Computed values

[r2SCAN ΔSCF on r2SCAN+rVV10 geometries] Ge(100)-2×1 surface saturated with H–Ge–Ge–OH dimers, all oriented the same way within a row, surface Ge atom (bonded to H and 2 Ge, and to F of the adsorbate; 1.6 Å below the adsorbate-free surface's top heavy atom) beside reacted ClF3 (split into ClF (with no bond to the surface) and 2 × F (on Ge)), surface concentration Γ = 0.78 nm⁻² (remark: a 3p hole stands in for the 3d one; other products may be lower): core-level Ge 3d5/2 binding energy (from the vacuum level of the adsorbate-free surface, calibrated to one measured line) = 34.56 eV, core-level Ge 3d5/2 binding-energy shift (relative to the substrate's own line) = 0.72 eV, initial-state part of the Ge 3d5/2 shift (relative to the substrate's own line) = 0.24 eV, final-state (screening) part of the Ge 3d5/2 shift (relative to the substrate's own line) = 0.48 eV